First-principles data

Crystal & Space group & System & Theory & net spin moment [μ_B/atom] \\
\hline
RuCoNi(100) surface & C2/m, #12 & film thickness 10.5 Å & r²SCAN & 0.9 \\